DFT results

1. amorphous In-Zn oxide (In:Zn = 1:2), Zn atom (bonded to 5 O; to 4 O without the defect; 4.00 Å from the defect) at interstitial H (charge -1; as a hydroxyl; nearest metals Zn at 2.3 Å, Zn at 2.5 Å, In at 2.6 Å, In at 2.6 Å and In at 2.8 Å): r2SCAN meta-GGA (remark: not checked against measurements; a learned potential made the glass; it may ionize in a larger cell; metals trap two of the electrons, and in HSE06 such forms are almost never as stable as charge +1; includes a lasting rearrangement of the glass; without the cell's charged background, about 0.2 eV higher per unit of positive charge; with the core hole its sign may differ) Zn 1s XPS binding energy shift (initial-state approximation) referenced to the mean of all Zn sites in the defect-free film -0.51 eV, Zn 1s binding energy shift without final-state effects, relative to the same atom in the absence of the defect -0.42 eV
2. amorphous oxide of In and Zn in the atomic ratio 1:3, Zn atom (bonded to 4 O; 2.41 Å from the defect) at an O vacancy (charge +2; the missing O was bonded to 2 In and 2 Zn; nearest metals Zn at 2.3 Å, Zn at 2.4 Å, In at 2.5 Å, In at 2.6 Å and Zn at 2.9 Å): r2SCAN meta-GGA (remark: not checked against measurements; a learned potential made the glass; without the cell's charged background, about 0.2 eV higher per unit of positive charge; with the core hole its sign may differ) Zn 1s XPS binding energy shift (initial-state approximation) referenced to the mean of all Zn sites in the defect-free film 0.76 eV, Zn 1s binding energy shift without final-state effects, relative to the same atom in the absence of the defect 0.24 eV